Computed values

crystal	case	functional	remark	net growth per cycle (GPC) of Mo at 100 °C [atoms/nm²]	net growth per cycle (GPC) of Mo at 200 °C [atoms/nm²]	net growth per cycle (GPC) of Mo at 400 °C [atoms/nm²]
thermal ALD of Mo on Mo(110) from Mo(CH2CHCH2)4, then HCHO	doses: 10 Pa for 2 s then 100 Pa for 10 s, with 5 s purges	a mean-field microkinetic model on r2SCAN+rVV10//rev-vdW-DF2 (worse than guessing on published processes)	this model missed its lab check; the precursor already loosens a ligand as it lands; the model has no sink for the precursor's carbon, so any that stays limits growth; saturation is unsure, as dense layers rebuild the surface; no growth of Mo, with solid C favoured; that may be false, as this functional puts deposition too far uphill	0.00	0.00	0.00